First-principles data

* HfZrO$_4$ (HZO) (space group No. 7), complex formed by the hydrogen interstitial and a tantalum dopant on a hafnium site, polar orthorhombic phase, Hf and Zr in alternate (001) planes, charge -1, spin 1/2, about C1 symmetry, nucleus: Zr with 7 O at 2.03 to 2.27 Å, 3.42 Å from the atom with the most spin: PBEsol on HSE06 geometries (remark: not checked against measurements) ⁹¹Zr quadrupole coupling constant C$_Q$ 26.8 MHz
* monoclinic zirconium dioxide (space group No. 14), ruthenium dopant on a zirconium site, charge +1, spin 3/2, about C1 symmetry, nucleus: Zr with 7 O at 2.05 to 2.33 Å, 3.37 Å from the atom with the most spin: PBEsol on HSE06 geometries (remark: not checked against measurements) ⁹¹Zr quadrupole coupling constant C$_Q$ -29.7 MHz